compound  system  functional  remark  result
short-circuited Ru(0001)/Hf0.5Zr0.5O2(111)/Ru(0001) capacitor with a polar Pca2_1 film  6 cation planes thick, ordered alloy, hcp Ru strained to fit the film, abrupt single-domain model, polarization counted from cubic fluorite, with 1/2 O added for each outermost cation at its top interface, at the top electrode  r²SCAN+rVV10  this method missed its lab check; includes any change in the interface's bonding  change in the electron barrier on polarization switching (pointing away from the electrode minus toward it) -0.11 eV; change in the electron barrier on polarization switching (pointing away from the electrode minus toward it, scaled to a thick film) -0.11 eV; effective screening length -0.015 Å
tetragonal P4mm PbTiO3(001) ferroelectric capacitor with Pt(001) electrodes under short-circuit boundary conditions  17 cation planes thick, ending in TiO2, fcc Pt strained to fit the film, abrupt single-domain model  PBEsol on r²SCAN+rVV10 geometries  the same calculation in r2SCAN+rVV10 missed its lab check; a band edge may be pinned at the Fermi level; includes any change in the interface's bonding  change in the electron barrier on polarization switching (pointing away from the electrode minus toward it) 0.48 eV
a shorted capacitor of polar (Pca21) Hf0.5Zr0.5O2 (001) between Mo(110) electrodes  8 cation planes thick, ordered alloy, bcc Mo strained to fit the film, abrupt single-domain model, polarization counted from cubic fluorite, with Y in place of all the outermost cations and 1/2 O removed for each outermost cation at its top interface, at the bottom electrode  PBEsol with a finer k-mesh on r²SCAN+rVV10 geometries  the same calculation in r2SCAN+rVV10 missed its lab check; includes any change in the interface's bonding  change in the electron barrier on polarization switching (pointing away from the electrode minus toward it) 0.14 eV
wurtzite Al0.67Sc0.33N(0001) capacitor with short-circuited Al(111) electrodes  8 cation planes thick, ordered alloy with zigzag chains of the rarer cation, fcc Al strained to fit the film, abrupt single-domain model, with 1/3 N added for each outermost cation at its top interface, at the bottom electrode  PBEsol on r²SCAN+rVV10 geometries  the same calculation in r2SCAN+rVV10 missed its lab check; an electrode reconstructed; includes any change in the interface's bonding  change in the electron barrier on polarization switching (pointing away from the electrode minus toward it) -0.23 eV
a shorted capacitor of polar (Pca21) Hf0.5Zr0.5O2 (001) between W(110) electrodes  8 cation planes thick, ordered alloy, bcc W strained to fit the film, abrupt single-domain model, polarization counted from cubic fluorite, with W in place of all the outermost cations and 1 O added for each outermost cation at its top interface, at the top electrode  spin-polarized r²SCAN+rVV10 on geometries relaxed without spin  the same calculation in r2SCAN+rVV10 missed its lab check; includes any change in the interface's bonding  change in the electron barrier on polarization switching (pointing away from the electrode minus toward it) 0.93 eV
short-circuited metal-ferroelectric-metal capacitor of P4mm PbTiO3(001) with RuO2-terminated SrRuO3(001) as the metal  17 cation planes thick, ending in PbO, cubic perovskite SrRuO3 strained to fit the film, abrupt single-domain model  r²SCAN+rVV10  this method missed its lab check; a band edge is near the Fermi level in r2SCAN+rVV10, so carriers may spill into the film; includes any change in the interface's bonding  change in the electron barrier on polarization switching (pointing away from the electrode minus toward it) 1.32 eV; change in the electron barrier on polarization switching (pointing away from the electrode minus toward it, scaled to a thick film) 1.79 eV; effective screening length 0.086 Å